Computed values

DFT-r2SCAN run on V2CrIr9 (space group P4/mmm) finished: compression modulus = 332 GPa
DFT-r2SCAN run on V11Ir (space group Immm) finished: compression modulus = 214 GPa
DFT-PBEsol run on RbLiHgTe2 (space group I-4m2) finished: compression modulus = 21 GPa
rev-vdW-DF2 run on Ga2TeS (space group R3m) finished: compression modulus = 28 GPa
MACE-MPA-0 (machine-learned potential) run on FeRhCu (space group P4/nmm) finished: compression modulus = 149 GPa
SevenNet-l3i5 (machine-learned potential) run on Zr4Co2NiZn (space group R-3m) finished: compression modulus = 137 GPa
PET-OMat-S (machine-learned potential) run on TiGa12 (space group Im-3) finished: compression modulus = 56 GPa
DFT-PBEsol run on Ti5NbRu6 (space group Immm) finished: compression modulus = 238 GPa
optB88-vdW run on LiVOsSn (space group F-43m) finished: compression modulus = 162 GPa
EAM (force field) run on Fe3Pd (space group Pmmn) finished: compression modulus = 140 GPa
DFT-PBEsol run on ZrRu6Si5 (space group Cmmm) finished: compression modulus = 260 GPa
DFT-PBEsol run on Sr4In5La (space group P4/mmm) finished: compression modulus = 35 GPa
DFT-PBEsol run on BaLa2Ir (space group R-3m) finished: compression modulus = 22 GPa
DFT-r2SCAN run on Fe3Mo (space group Pm-3n) (remark: doubtful) finished: compression modulus = 199 GPa
DFT-PBEsol run on La3O (space group P6322) finished: compression modulus = 50 GPa
r²SCAN+D3(BJ) run on VNb2WSe8 (space group Pmm2) finished: compression modulus = 47 GPa